Simulation summary

Nb2CrMn intermetallic in P4/mmm | r²SCAN | NN Nb–Mn separation 2.66 Å | NN Nb–Cr separation 2.67 Å
DyIr2Si2 in P4/nmm | r²SCAN | NN Ir–Si separation 2.35 Å | NN Dy–Ir separation 3.12 Å
Fe14AlGe (iron aluminum germanide) in Cmmm | r²SCAN | first-neighbor distance r(Fe–Fe) 2.45 Å | NN Fe–Al separation 2.50 Å | NN Fe–Ge separation 2.50 Å
TlSrAcBr6 (thallium strontium actinium bromide) in P-31c | r2SCAN+rVV10 | NN Ac–Br separation 3.04 Å | NN Sr–Br separation 3.04 Å | NN Tl–Br separation 3.30 Å
Sc2NiGe3 (scandium nickel germanide) in Cm | r²SCAN | NN Ni–Ge separation 2.30 Å | NN Sc–Ge separation 2.75 Å
La3BiS2 in P-3m1 | r2SCAN+rVV10 | NN La–S separation 2.98 Å | NN La–Bi separation 3.23 Å
Tl2PbMgO6 (thallium lead magnesium oxide) in R3 | r²SCAN | NN Mg–O separation 2.09 Å | NN Pb–O separation 2.15 Å | NN Tl–O separation 2.19 Å
C15H12ClN5O in P2_1 | r2SCAN+rVV10 | NN H–N separation 1.03 Å | NN C–H separation 1.08 Å | NN C–O separation 1.23 Å | NN C–N separation 1.28 Å | first-neighbor distance r(N–N) 1.30 Å | first-neighbor distance r(C–C) 1.38 Å
MnNi2Pd6 in C2/m | r²SCAN | NN Mn–Pd separation 2.60 Å | NN Ni–Pd separation 2.63 Å
BiAlRhO6 (bismuth aluminum rhodium oxide) in P-31c | r²SCAN | NN Al–O separation 1.89 Å | NN Rh–O separation 1.96 Å | NN Bi–O separation 2.17 Å
Ca2MnCl6 in Pnnm | r2SCAN+U+rVV10 | NN Mn–Cl separation 2.54 Å | NN Ca–Cl separation 2.71 Å
Y8P4Se3 in C2/m | r²SCAN | NN Y–P separation 2.76 Å | NN Y–Se separation 2.84 Å
Sc3TaPt12 intermetallic in P4/mmm | r²SCAN | first-neighbor distance r(Pt–Pt) 2.77 Å | NN Sc–Pt separation 2.77 Å | NN Ta–Pt separation 2.77 Å
SrMg2Al2 in I4/mmm | r²SCAN | first-neighbor distance r(Al–Al) 2.59 Å | NN Mg–Al separation 2.88 Å | NN Sr–Al separation 3.51 Å
TiNbB4 (titanium niobium boride) in I-4m2 | r²SCAN | first-neighbor distance r(B–B) 1.74 Å | NN Ti–B separation 2.36 Å | NN Nb–B separation 2.39 Å
RbCrUO6 (rubidium chromium uranium oxide) in P2_1/c | r2SCAN+U | NN Cr–O separation 1.58 Å | NN U–O separation 1.81 Å | NN Rb–O separation 2.86 Å